DFT results

InGaO3 in Pcca
functional: DFT (r2SCAN)
mass density: 6.356 g/cm^3
mean distance to the closest neighbouring atom: 1.870 Å
lattice constant a: 5.159 Å
unit cell dimension b: 4.970 Å
lattice parameter c: 9.476 Å
average nearest-neighbor distance at the 4-coordinate In site: 2.132 Å

YPd in Cmcm
functional: DFT (r2SCAN)
bulk resistivity at room temperature: 15.6 μΩ-cm

TaSnPtS6 (tantalum tin platinum sulfide) in Cm
functional: BEEF-vdW
V/N: 23.4 Å3/atom

W-Mo compound W5Mo in P-3m1
functional: r2SCAN+SOC
DOS within ~0.2 eV of EF: 0.433 states/eV per atom

Zr2As in P4/nmm
functional: DFT (r2SCAN)
lattice constant a: 3.919 Å
lattice parameter c: 7.736 Å
mass density: 7.196 g/cm^3
mean distance to the closest neighbouring atom: 2.791 Å
average distance d_avg from As to the 9 nearest atoms: 2.862 Å

Al2BiO8Sb in Immm
functional: SOGGA11
polycrystalline longitudinal sound velocity: 6.925 km/s
shear sound speed (polycrystalline): 4.064 km/s
Debye temperature (elastic): 604.2 K

V-Pt-Ga compound VPtGa in F-43m, on the lattice of NbPtGa
functional: hybrid DFT (HSE06)
theoretical smallest direct gap: 1.265 eV

AsGa2N in P3m1, +1% biaxial strain in the (11-20) plane
functional: SevenNet-0 (machine-learned potential)
lowest optical phonon frequency at Γ (imaginary shown as negative): 42.33 1/cm